## ordered In0.75Al0.25P0.5As0.5 (#8), (100)-plane biaxial strain: +4.5%, cell clamped out of plane
DFT-PBEsol results
mean distance to the closest neighbouring atom: 2.554 Å
minimum distance from In to its nearest neighbors: 2.598 Å
maximum first-shell In–neighbour separation r_max: 2.708 Å

## ZrHfCN (#156)
DFT-PBE results
ρ_calc: 9.579 g/cm3
mean distance to the closest neighbouring atom: 2.335 Å
cell length a: 3.187 Å
unit-cell edge length c: 5.828 Å
mean distance d_avg of the 6 nearest atoms from the Zr site: 2.362 Å

## Mn2CoLiO6 (#12)
PBE+U results
largest on-site spin moment: 3.170 Bohr magnetons

## SnF2Br2 (#65), biaxially strained by -1.2% in the (010) plane
rVV10 results
remark: doubtful
directional harmonic mean hole mass ⟨1/m_h*⟩⁻¹: 3.247 m0

## Pb2TiSnO6 (Fm-3m)
DFT-r2SCAN results
conduction-band effective mass: 0.31 m0

## HfSnO4 (P-3m1)
DFT (LDA) results
calculated minimum direct energy gap: 2.160 eV

## AsAlO3 (#160)
DFT-PBE results
Θ_D (elastic): 470.6 K

## ordered Mg0.5Hg0.5Se0.5Te0.5 (#25)
PET-OMat-S (machine-learned potential) results
minimum optical phonon frequency ω_min at the Γ point (imaginary modes negative): 28.13 cm-1